Computed values

Task: estimate the r²SCAN result for MgZrSn in P4/nmm.
Answer: mean Bader charge (Mg) 1.47 e, mean Bader charge (Zr) 1.09 e and mean Bader charge (Sn) -2.56 e